DFT results

| Formula | Space group | Case | Functional | Remark | Energy of H2's fragments side by side in RPBE [eV] |
|---|---|---|---|---|---|
| LaRuCuSn₂ | P4/nmm | (101) surface | RPBE | on (101), nearest to Cu and Ru | -0.92 |
| BaPdAl | P4/nmm | (001) surface | RPBE | on (001), nearest to Pd | -0.93 |